compound	space group	theory	remark	calculated band gap [eV]
MgCdGe<sub>2</sub>As<sub>4</sub>	I-4, tetragonal	DD-r²SCANH with spin-orbit coupling	-	1.10
Er2MgSe4	Pnma	r²SCAN+rVV10	4f levels left out	2.44
HfTi2Mn	Immm	DFT (r2SCAN)	-	0.00
Sr2GeS4	Ama2	hybrid DFT (HSE06)	-	3.77
Nd5AgSe8	I-4	GW (G₀W₀@r²SCAN)	4f levels left out	2.50
In<sub>2</sub>SnBr<sub>6</sub>	R3, rhombohedral	HSE06+D3	-	2.95
Rb<sub>2</sub>Ba<sub>6</sub>Sb<sub>5</sub>HO	I4/mcm, tetragonal	G0W0 with spin-orbit coupling	-	1.83
Ba<sub>3</sub>MgSi<sub>2</sub>O<sub>8</sub>	P-3, trigonal	hybrid DFT (HSE06)	-	6.60
Ti<sub>3</sub>BeP<sub>2</sub>	Pnma, orthorhombic	r²SCAN+rVV10	-	0.00
BiInTeO<sub>6</sub>	P-31c, trigonal	hybrid DFT (HSE06)	-	3.34
PbHgO<sub>2</sub>	R-3m, rhombohedral	hybrid DFT (HSE06)	-	2.02
Cu<sub>3</sub>FeS<sub>4</sub>	P3m1, trigonal	hybrid DFT (HSE06)	-	0.00